Simulation summary

r²SCAN on HSE06 geometries run on monoclinic HfO₂ [P2₁/c, No. 14], vacancy on the oxygen sublattice next to a substitutional niobium impurity at the hafnium site, charge -2, spin 1/2, on the O site with 4 Hf at a mean 2.20 Å, about C1 symmetry, nucleus: Hf with 6 O at 2.07 to 2.26 Å, 3.14 Å from the atom with the most spin (remark: hardly checked against measurements for such a metal; the isotropic part lacks core polarization) finished: isotropic component of the ¹⁷⁷Hf hyperfine tensor = -34.7 MHz, ¹⁷⁷Hf anisotropic hyperfine parameter b (A∥ = a + 2b) = -1.28 MHz